DFT results

Calculations on dichlorobis(cyclopentadienyl)hafnium adsorbed on a full inhibitor layer of butanethiol (bound by BuSH → C4H9S* + ½ H2; 5.7 per nm²), less one molecule per cell, on bare Ru(0001) (1.57 nm² cell, gas at 10 Pa) with transition-state theory on rev-vdW-DF2//r2SCAN+rVV10 (remark: not checked against measurements; with estimated vibrations) yield a log₁₀ of the equilibrium fractional surface coverage of the undissociated molecule at 250 °C, reactions excluded of -9.4.
With transition-state theory on optB88-vdW//r2SCAN+rVV10, we obtain for Mo(CO)6 adsorbed on hydroxylated m-ZrO<sub>2</sub>(-111) with 4.5 bridging OH/nm² (1.33 nm² periodic slab, gas held at 10 Pa) (remark: not checked against measurements) a log₁₀ of the equilibrium fractional surface coverage of the undissociated molecule at 250 °C, reactions excluded of -6.9.
With r2SCAN+rVV10, we obtain for a surface O atom (bonded to Si, and to Si of the adsorbate; 0.1 Å above the adsorbate-free surface's top heavy atom) beside the adsorbed product of the step O-SiMe2(NMe2)* + N2O → O-SiMe(NMe2)(OMe)* + N2 (earlier: SiMe2(NMe2)2 binds at O-H and loses NMe2 as HNMe2) on α-cristobalite SiO<sub>2</sub>(101) surface with 4.9 single silanol groups per nm² (adsorbate coverage of 0.61 per nm²) (remark: the product may have lower forms) a length of the O–Si bond of 1.62 Å and a surface–adsorbate O–Si bond length of 1.63 Å.
With HSE06 on r2SCAN+rVV10 geometries, we obtain for monolayer MoS<sub>2</sub> sandwiched between two WS<sub>2</sub> monolayers in AbA BcB CbC registry (lettered from the bottom) (sites labeled bottom to top, uppercase for anions and lowercase for cations, strained to the same lattice parameter) (remark: not checked against measurements) a valence-band maximum (VBM) at Γ vs. vacuum above the slab of -5.741 eV, a layer-projected weight of the valence band maximum (VBM) on layer 1 from the bottom of 23 %, a layer-projected weight of the valence band maximum (VBM) on layer 2 from the bottom of 49 %, a layer-projected weight of the valence band maximum (VBM) on layer 3 from the bottom of 28 %, a vacuum-aligned CBM at K (top-side vacuum reference) of -4.214 eV and a layer-projected weight of the conduction band minimum (CBM) on layer 1 from the bottom of 0.00 %.
Calculations on the aqueous cleavage of the Si-O bond of Si(OH)2-O in the ring Si(OH)2O(SiH2O) (a cluster model of strained SiO2) by water (helped by H3PO4) (microsolvated by 3 extra waters, 1 mol/L etchant, associative route) with ωB97M-V/C-PCM//B3LYP-D4 (remark: this method missed its lab check) yield a complexation free energy at 25 °C (reactant complex minus separated reactants) of 22.5 kJ mol⁻¹, a Gibbs energy of activation Δ‡G for TS1 measured from the isolated reactants (formation of the Si-O bond, 25 °C) of 29.5 kJ mol⁻¹, a ΔG(separated reactants → intermediate adduct) at 25 °C of 28.9 kJ mol⁻¹ and a relative Gibbs energy of the post-reaction complex (25 °C, separated reactants as zero) of -86.1 kJ mol⁻¹.
With ωB97X-D3(BJ), we obtain for gaseous Fe(CO)3(NMe3)⁺ (quartet, cation of: tricarbonyl(trimethylamine)iron) (remark: a ground state's spin is unsure) a Hirshfeld charge q(Fe) of 0.15 e, a Hirshfeld fragment charge of each CO ligand of 0.15 e, a Hirshfeld charge on the trimethylamine ligand of 0.39 e, a Hirshfeld atomic spin population of iron of 2.75, a spin population per CO ligand (Hirshfeld) of 0.05 and a Hirshfeld spin population on the trimethylamine ligand of 0.09.
With CCSD(T)//ωB97X-D3(BJ), we obtain for the splitting of a free PtBr(CO) molecule into neutral Pt(CO) and Br fragments (remark: not checked against measurements) a 0 K bond dissociation energy of 2.48 eV.
With transition-state theory on RPBE with rev-vdW-DF2's prefactor, we obtain for a single F atom adsorbed on the bare Ta-terminated θ-TaN(0001) surface (remark: the same calculation in r2SCAN+rVV10 missed its lab check on barriers) a hopping rate per path in the easiest direction at 25 °C of 2.2e+06 s⁻¹, a hopping rate per path in the easiest direction at 100 °C of 4.3e+07 s⁻¹, a hopping rate per path in the easiest direction at 250 °C of 1.3e+09 s⁻¹ and a hopping rate per path in the easiest direction at 400 °C of 8.6e+09 s⁻¹.
With LAK on r2SCAN geometries, we obtain for an O atom (of a hydroxyl; neighbours Zn at 1.98 Å (which has 4 O), In at 2.32 Å (6 O), In at 2.37 Å (7 O); H at 0.990 Å; 0.99 Å from the defect) at interstitial H (charge -1; as a hydroxyl; nearest metals In at 2.6 Å, Zn at 2.6 Å, Ga at 2.7 Å, In at 2.7 Å and In at 2.7 Å) in a-InGaZnO<sub>4</sub> (remark: such values missed their lab check; a learned potential made the glass; metals trap two of the electrons, and in HSE06 such forms are almost never as stable as charge +1) an oxygen-17 quadrupolar coupling C_Q of -4.94 MHz and an asymmetry parameter η of the electric field gradient tensor of 0.62.
With optB88-vdW//r2SCAN+rVV10, we obtain for MoCl5 adsorbed on a full inhibitor layer of acetic acid (bound by AcOH → C2H3O2* + ½ H2; 6.8 per nm²) on clean (0001) surface of cobalt (in-plane cell area 1.47 nm²) (remark: not checked against measurements; the adsorbed precursor is ionized, so this holds only at about one per cell) a molecular adsorption energy (negative if bound) of -1.52 eV.
With rev-vdW-DF2, we obtain for solid Ir(C5H6ClO2)3 (C5H6ClO2 has SMILES CC(=O)C(Cl)=C(C)[O-]) (hypothetical molecular crystal, C2/c, primitive cell containing 2 f.u., structure prototype: the Fe analog) an average Ir-O bond distance of 2.016 Å, a min. intermol. Cl-H dist. of 2.67 Å, a minimum intermolecular H–H distance of 2.20 Å, a min. intermol. O-H dist. of 2.56 Å and a min. intermol. Ir-C dist. of 4.13 Å.
With DFT-r2SCAN, we obtain for the (02-21) twin boundary in corundum Al2O3 (remark: not checked against measurements) a GBE (grain boundary energy) of 1.763 J/m² and a grain boundary expansion (excess volume per unit area) of 0.49 Å.
Calculations on the gas-phase oxidative addition MoCp2 + H2 → MoH2Cp2 with ωB97M-V//ωB97X-D3(BJ) (remark: this method missed its lab check on transition metals' reaction enthalpies) yield a ΔH<sub>r</sub>(T = 298 K) of -106.0 kJ mol⁻¹, a reaction free energy ΔG at 100 °C and 1 bar of -51.1 kJ mol⁻¹, a reaction free energy ΔG at 200 °C and 1 bar of -36.7 kJ mol⁻¹, a reaction free energy ΔG at 300 °C and 1 bar of -22.2 kJ mol⁻¹ and a reaction free energy ΔG at 400 °C and 1 bar of -7.8 kJ mol⁻¹.
With DFT-HSE06, we obtain for scandium incorporated on the germanium sublattice (Sc<sub>Ge</sub>) in ordered Ge<sub>0.25</sub>Si<sub>0.75</sub> (P-4m2) (ordered phase of the alloy) (remark: a charge may not be stable; this method missed its lab check on levels) a PL FWHM (300 K, electron capture, initial charge 0) of 0.24 eV.
With HSE06 on r2SCAN geometries, we obtain for an O atom (bonded to 2 In and 2 Ga at 1.86 to 2.41 Å) in amorphous In-Ga-Zn oxide (In:Ga:Zn = 1:2:1) (defect-free, quenched sample 2) (remark: such values missed their lab check; a learned potential made the glass) an oxygen-17 quadrupolar coupling C_Q of -1.64 MHz.
With r2SCAN+rVV10, we obtain for a free-standing HfO<sub>2</sub> slab (parent phase: tetragonal P42/nmc, orientation: (101), cation layers: 6) (Sc one cation layer below the outermost, 2 Sc-for-Hf substitution and 1 missing O per 45 Å² cell, nothing adsorbed, axes of the 3.6 × 3.6 × 5.2 Å cell) (remark: not checked against measurements; the doped film is only metastable) a solution energy (taking up bixbyite Sc2O3 and giving off monoclinic HfO2) of -0.131 eV per Sc and a Δ(E<sub>vac</sub>,near − E<sub>vac</sub>,far) on doping (faces near to and far from the dopants) of -0.92 eV.
With DFT-PBEsol, we obtain for a 5-atom Mn cluster on bare AlN(10-10) (unreacted with the surface) (remark: the same calculation in r2SCAN+rVV10 missed its lab check) an energy of the heaped or upright form less the flat-lying form of 0.67 eV.
With a mean-field microkinetic model on RPBE//rev-vdW-DF2 (worse than guessing on published processes), we obtain for thermal ALD of Rh on Rh(111) from Rh(EtCp)(chd), then N2H4 (doses: 10 Pa for 2 s then 100 Pa for 10 s, with 5 s purges, chd: 1,3-cyclohexadiene) (remark: this model missed its lab check; the model has no sink for the precursor's carbon, so any that stays limits growth; no growth of Rh; that may be false, as this functional puts deposition too far uphill) a net Rh gain per ALD cycle at a substrate temperature of 100 °C of 0.00 atoms/nm², a net Rh gain per ALD cycle at a substrate temperature of 200 °C of 0.00 atoms/nm², a net Rh gain per ALD cycle at a substrate temperature of 300 °C of 0.00 atoms/nm² and a net Rh gain per ALD cycle at a substrate temperature of 400 °C of 0.00 atoms/nm².
With DFT-r2SCAN, we obtain for an In atom (neighbours O at 2.03, 2.04, 2.10, 2.22 and 2.53 Å; nearest metal Zn at 3.04 Å; 2.27 Å from the defect) at an O vacancy (charge +2; the missing O was bonded to 2 In and 2 Zn; nearest metals Zn at 1.8 Å, In at 2.3 Å, Zn at 2.9 Å, In at 2.9 Å and Zn at 3.2 Å) in amorphous InGaZnO_x (In/Ga/Zn molar ratio 2/1/2) (remark: such values missed their lab check, which had only other elements; a learned potential made the glass) a C_Q(¹¹⁵In) of -377 MHz and an asymmetry parameter η of the electric field gradient tensor of 0.55.
With DFT-r2SCAN, we obtain for GaN in the flat-layer P6_3/mmc-type hexagonal structure (planarity imposed), 16.7% of cation sites occupied by Sc (on a wurtzite-phase (0001) template at +3% epitaxial strain, single quasirandom Ga<sub>40</sub>Sc<sub>8</sub>N<sub>48</sub> supercell) (remark: not checked against measurements) a unit-cell edge length a of 3.339 Å and a c lattice parameter of 4.726 Å.
Calculations on the zinc interstitial (Zn<sub>i</sub>) in wurtzite BeO (P6<sub>3</sub>mc) with G0W0 from r2SCAN + r2SCAN relaxation energies (remark: a lower state may be missing; an unsure finite-size correction; the host's gap may be too narrow; not converged with the cell's size; not checked against measurements) yield a (2-/3-) level relative to the valence band maximum of 9.94 eV and a (3-/4-) level relative to the valence band maximum of 9.87 eV.
With r2SCAN with half a core hole, we obtain for an O atom (neighbours In at 2.06 Å (which has 5 O), In at 2.14 Å (5 O), In at 2.19 Å (6 O); 3.16 Å from the defect) at an O vacancy (charge 0; the missing O was bonded to 3 In and 1 Zn; nearest metals In at 2.0 Å, In at 2.4 Å, Zn at 2.6 Å, In at 2.8 Å and Zn at 3.4 Å) in a-InZnO (In:Zn = 1:1) (spectrum broadened by 1 eV, photon energies calibrated using the experimental ZnO peak) (remark: not checked against measurements; a learned potential made the glass) an O K-edge absorption cross section at the 1st of 2 peaks of 1.00 Mb and an oxygen K-edge photoabsorption cross section at peak 2 of 2 of 0.94 Mb.
Calculations on layered hexagonal GaN, held flat, with Ge substituted on 6.25% of cation sites and 2.08% of cation sites left vacant for charge compensation (fully relaxed Ga<sub>44</sub>Ge<sub>3</sub>N<sub>48</sub> supercell, one special quasi-random structure) with HSE06 on r2SCAN+rVV10 geometries (remark: this method missed its lab check) yield a computed energy gap (counting any defect levels) of 2.53 eV.
Calculations on rutile TiO2 with 1 Al for Ti and 1 F for O in 8 formula units (lowest arrangement found, (101) film clamped to the lattice of RuO2, space group P1, the ideal rutile cell's axes) with DFT (LDA) (remark: the same calculation in PBEsol on the r2SCAN+rVV10 structure missed its lab check; for one orientation of the dopants) yield an electronic contribution to the permittivity along a of 6.55, an ε<sub>∞</sub> along b of 6.37 and a cc component of the high-frequency dielectric tensor ε<sub>∞</sub> of 7.45.